{"compound": "VNbO4", "space_group": "P-421m, No. 113", "system": "(100)-oriented surface, 7.0 Å film", "method": "GGA-PBEsol", "WF [eV]": 5.2}
{"compound": "NaCl-type scandium monoselenide", "system": "(001)-oriented surface, 5.4 Å film", "method": "GGA-PBE", "remark": "doubtful: it includes the strain energy of another functional's geometry", "surface energy [J/m²]": 0.2}
{"compound": "2H-tungsten telluride", "system": "Te_i× center, 24-atom cell", "method": "rev-vdW-DF2", "maximum atomic displacement in the host lattice [angstrom]": 0.425}
{"compound": "tetragonal LaC2", "space_group": "I4/mmm", "system": "(110) surface, 11.2 Å film", "method": "DFT-LDA", "remark": "doubtful: it includes the strain energy of another functional's geometry", "surface energy [J/m²]": 0.8}
{"compound": "cadmium tin diphosphide (CdSnP2)", "space_group": "R3m, No. 160", "system": "(11-20)-oriented surface, 6.3 Å film", "method": "GGA-PBE", "remark": "doubtful", "density of states N(E) averaged over approximately E_F ± 0.2 eV [states/eV per atom]": 0.178}
{"compound": "MgCdZn2S4", "space_group": "R3m, No. 160", "method": "vdW-DF-cx", "harmonic mean of the directional hole effective masses [m_0]": 0.531}
{"compound": "Ta3CN2", "space_group": "Pmm2, No. 25", "system": "C_N× center (site 3 of 3), 24-atom cell, from the pure elements", "method": "SevenNet-l3i5 (machine-learned potential)", "formation enthalpy [eV]": 2.2}
{"compound": "TiTaWN3", "space_group": "P3m1", "system": "C substituting for N (next to 3 Ta and 3 W), 1 in 12", "method": "r²SCAN", "density of states N(E) averaged over approximately E_F ± 0.4 eV [states/eV per atom]": 0.285}